First-principles data

SrCd2Sb2 [P-3m1], on the r2SCAN+rVV10 structure by LC-ωPBE → calculated min. direct gap 4.53 eV
C15 YAl2 by PBE+D3 → isotropic modulus of rigidity 67.6 GPa, isotropic Young's modulus 161 GPa, Poisson coefficient ν in the isotropic approximation 0.189, elastic constant C11 188 GPa, elastic constant C12 35.2 GPa, elastic constant C13 35.2 GPa; vs lab value: C11 = 171 GPa
scheelite-type PbWO4 by r²SCAN, corrected for spin-orbit coupling → ΔE_f -2.01 eV per atom; vs lab value: formation enthalpy = -1121 kJ/mol (298 K)
PrH2 [Fm-3m] by r²SCAN0 → ΔE_f -0.80 eV per atom; vs lab value: formation enthalpy = -200 kJ/mol (single crystal, 298 K)